DFT results

r2SCAN+rVV10 predicts that KNa2Sb (Fm-3m) has an elastic constant C11 of 38.0 GPa, an elastic constant C12 of 14.5 GPa and an elastic constant C44 of 20.3 GPa.
r2SCAN meta-GGA gives BaPtIn2 (Cmcm) an elastic constant C11 of 103 GPa, an elastic constant C12 of 38.8 GPa, an elastic constant C13 of 53.9 GPa, an elastic constant C22 of 53.0 GPa, an elastic constant C23 of 30.6 GPa and an elastic constant C33 of 92.0 GPa.
r2SCAN meta-GGA gives Mg3Pd2Ag3 (P-62m) an elastic constant C11 of 136 GPa, an elastic constant C12 of 79.3 GPa, an elastic constant C13 of 63.4 GPa, an elastic constant C33 of 102 GPa and an elastic constant C44 of 32.9 GPa.
r2SCAN+rVV10 gives CaSn2S4 (Pnma) an elastic constant C44 of 16.9 GPa, an elastic constant C55 of 19.4 GPa and an elastic constant C66 of 14.7 GPa.
r2SCAN meta-GGA gives Cr2MnZnN (Amm2) an elastic constant C44 of 107 GPa, an elastic constant C55 of 85.1 GPa and an elastic constant C66 of 72.6 GPa.
r2SCAN+U predicts that BiV2O6 (P-1) has an elastic constant C11 of 188 GPa, an elastic constant C12 of 81.5 GPa, an elastic constant C13 of 98.5 GPa, an elastic constant C22 of 185 GPa, an elastic constant C23 of 87.2 GPa and an elastic constant C33 of 235 GPa.
r2SCAN meta-GGA gives YMoB3 (P21/m) an elastic constant C11 of 410 GPa, an elastic constant C12 of 68.4 GPa, an elastic constant C13 of 117 GPa, an elastic constant C22 of 483 GPa, an elastic constant C23 of 92.4 GPa and an elastic constant C33 of 388 GPa.
r2SCAN meta-GGA gives CdP2 (Pna21) an elastic constant C11 of 107 GPa, an elastic constant C12 of 47.3 GPa, an elastic constant C13 of 44.2 GPa, an elastic constant C22 of 91.4 GPa, an elastic constant C23 of 45.0 GPa and an elastic constant C33 of 88.7 GPa.
r2SCAN+rVV10 gives AgIn5Te8 (C2) an elastic constant C46 of 0.0 GPa.
r2SCAN meta-GGA predicts that BaZrMoN4 (P21/m) has an elastic constant C44 of 10.8 GPa, an elastic constant C55 of 27.6 GPa, an elastic constant C66 of 13.3 GPa, an elastic constant C15 of -20.3 GPa, an elastic constant C25 of -5.0 GPa and an elastic constant C35 of -13.7 GPa.
r2SCAN+U predicts that mawbyite (PbFe2(AsO4)2(OH)2) has an elastic constant C46 of 1.1 GPa.
r2SCAN meta-GGA predicts that Ni7Pt2Cu (P-1) has an elastic constant C24 of -14.7 GPa, an elastic constant C25 of 15.5 GPa, an elastic constant C26 of 6.0 GPa, an elastic constant C34 of 9.2 GPa, an elastic constant C35 of -27.9 GPa and an elastic constant C36 of 25.6 GPa.
r2SCAN meta-GGA gives La2Rh2Sn3 (C2/m) an elastic constant C11 of 132 GPa, an elastic constant C12 of 69.2 GPa, an elastic constant C13 of 63.0 GPa, an elastic constant C22 of 144 GPa, an elastic constant C23 of 80.0 GPa and an elastic constant C33 of 122 GPa.
r2SCAN meta-GGA predicts that RhCu2Zn6 (C2/m) has an elastic constant C44 of 74.3 GPa, an elastic constant C55 of 38.5 GPa, an elastic constant C66 of 72.4 GPa, an elastic constant C15 of 25.2 GPa, an elastic constant C25 of 4.1 GPa and an elastic constant C35 of -24.6 GPa.
r2SCAN meta-GGA gives YMg2Au8 (C2/m) an elastic constant C46 of -8.7 GPa.
r2SCAN meta-GGA gives Y4Ag3In2 (C2/m) an elastic constant C44 of 36.0 GPa, an elastic constant C55 of 14.1 GPa, an elastic constant C66 of 31.4 GPa, an elastic constant C15 of -3.9 GPa, an elastic constant C25 of -3.0 GPa and an elastic constant C35 of -4.9 GPa.